DFT results

## (110) CrFeCoSi surface (F-43m, no. 216), film 8.0 angstroms in thickness
revPBE results
remark: doubtful: it includes the strain energy of another functional's geometry
surface formation energy: 2.23 J/m^2